Computed values

When a Hᵢ-Ag_Si pair in diamond cubic Si (charge -1, spin 1/2, about Cs symmetry, nucleus: Si with 4 Si at 2.36 to 2.37 Å, 3.84 Å from the atom with the most spin, mean of 2 alike) is calculated with PBEsol on HSE06 geometries (remark: not fully relaxed), the site spin magnetisation (Voronoi-cell integration) is 0.032 electrons.